Computed values

WC run on ScZrInGa in P4mm (remark: doubtful) finished: average v_F = 2.468 10⁵ m/s
LDA run on ScNi2Zn in P4/mmm (remark: doubtful) finished: average v_F = 4.158 10⁵ m/s
PBEsol run on RuPt3 in P4/mmm finished: average v_F = 4.026 10⁵ m/s
r²SCAN run on TaNbWRu in F-43m finished: average v_F = 3.953 10⁵ m/s
LDA run on CaPb in P4/mmm (remark: doubtful) finished: average v_F = 9.052 10⁵ m/s
HSE06 run on CaY2Ru in P4/mmm (remark: doubtful) finished: average v_F = 4.557 10⁵ m/s
WC run on Pd2AsTe in P-6m2 (remark: doubtful) finished: average v_F = 5.941 10⁵ m/s
HSE03 run on La2PtSe in R-3m (remark: doubtful) finished: average v_F = 3.192 10⁵ m/s